AlN(0001), with NH2 on three in four of the top Al atoms and NH3 on the rest, C atom (in C4HF5; bonded to 2 F and C, and to N of the surface) of reacted hexafluorobutadiene (split into C4HF5 (with H from the slab, on N) and F (with no bond to the surface)), coverage 1.00 per nm² by r2SCAN+rVV10 (remark: the slab has an unscreened polarization field; other products may be lower) => shortest bond length C-F 1.39 Å, longest bond length C-F 1.42 Å, bond length C-C 1.60 Å, bond length C-N (to the surface) 1.37 Å, height above the adsorbate-free surface's top heavy atom 1.2 Å
bare RuAl(110), C atom (bonded to 3 F and C; one of 2 alike) of intact adsorbed hexafluoroacetylacetone (enol), coverage 1.00 per nm² by r2SCAN+rVV10 => shortest bond length C-F 1.34 Å, longest bond length C-F 1.36 Å, bond length C-C 1.51 Å, height above the adsorbate-free surface's top heavy atom 3.2 Å
a-Si3N4 with 4.3 NH2/nm² and 4.3 NH/nm², C atom (in C4F5; bonded to 2 F and C) of reacted hexafluorobutadiene (split into C4F5 (on N) and F (on Si)), coverage 0.86 × 10¹⁴ cm⁻² by r2SCAN+rVV10 (remark: one small patch, and a learned potential made the glass; the surface is metastable, as it has a lower form; other products may be lower) => shortest bond length C-F 1.31 Å, longest bond length C-F 1.32 Å, bond length C-C 1.33 Å, height above the adsorbate-free surface's top heavy atom 1.9 Å
CoSi2(111) (bare, Si-Co-Si termination), C atom (bonded to 3 F and C; 2.9 Å above the adsorbate-free surface's top heavy atom) of intact adsorbed hexafluoroacetylacetone (enol), coverage 0.91 × 10¹⁴ cm⁻² by r2SCAN+rVV10 => shortest bond length C-F 1.34 Å, longest bond length C-F 1.35 Å, bond length C-C 1.52 Å
adsorbate-free Ir(111), C atom (bonded to 3 F and C) of intact adsorbed CF3COOH, coverage 0.98 × 10¹⁴ cm⁻² by r2SCAN+rVV10 => shortest bond length C-F 1.34 Å, longest bond length C-F 1.35 Å, bond length C-C 1.54 Å, height above the adsorbate-free surface's top heavy atom 3.2 Å
O-terminated TiN(111) (1 ML of O on the sites of the next N layer, with H on one third of the O atoms), C atom (in C4HF5, which has no bond to the surface; bonded to 2 F and C; one of 2 alike) of reacted hexafluorobutadiene (split into C4HF5 (with H from the slab, with no bond to the surface) and HF (with H from the slab, with no bond to the surface)), coverage 1.08 × 10¹⁴ cm⁻² by r2SCAN+rVV10 (remark: an idealized termination; other products may be lower) => shortest bond length C-F 1.31 Å, longest bond length C-F 1.34 Å, bond length C-C 1.33 Å, height above the adsorbate-free surface's top heavy atom 3.3 Å
hydroxyl-terminated α-Al2O3(0001) at a bridging OH coverage of 15.3 nm⁻², C atom (in C5HF6O2, which has no bond to the surface; bonded to 3 F and C; one of 2 alike) of reacted hexafluoroacetylacetone (enol) (split into C5HF6O2 (with no bond to the surface) and H (on O)), coverage 0.73 × 10¹⁴ cm⁻² by r2SCAN+rVV10 (remark: other products may be lower) => shortest bond length C-F 1.34 Å, longest bond length C-F 1.35 Å, bond length C-C 1.55 Å, height above the adsorbate-free surface's top heavy atom 3.8 Å
Mo(110), with half a layer of O in threefold hollows (2×1), C atom (bonded to 3 F and C; one of 2 alike) of intact adsorbed hexafluoroacetylacetone (enol), coverage 0.89 per nm² by r2SCAN+rVV10 (remark: at best metastable, as a reacted form is lower) => shortest bond length C-F 1.33 Å, longest bond length C-F 1.36 Å, bond length C-C 1.52 Å, height above the adsorbate-free surface's top heavy atom 2.2 Å